Compound & System & Functional & Remark & ¹⁷O NMR quadrupolar coupling parameter C_Q [MHz] \\
\hline
amorphous form of InGaZnO$_{4}$ & O atom (bonded to 2 In and 1 Ga; 3.85 Å from the defect) at an O vacancy (charge 0; the missing O was bonded to 2 In, 1 Ga and 1 Zn; nearest metals In at 1.8 Å, Zn at 1.9 Å, Ga at 2.2 Å, In at 2.7 Å and Zn at 3.2 Å) & LAK on r2SCAN geometries & such values missed their lab check; a learned potential made the glass & 4.98 \\